Computed values

GGA-PBEsol run on SrIrNiP2 (space group I-4m2) finished: density of states within about 0.2 eV of the Fermi energy = 0.775 states/eV per atom, elastic stiffness c11 = 171.0 GPa, elastic stiffness c12 = 49.28 GPa, elastic stiffness c13 = 68.75 GPa, elastic stiffness c33 = 96.55 GPa, elastic stiffness c44 = 26.08 GPa
vdW-DF2 run on WAg₂Cu (space group I4/mmm, No. 139) finished: density of states within about 0.2 eV of the Fermi energy = 0.892 states/eV per atom, average Fermi velocity = 2.733 10⁵ m/s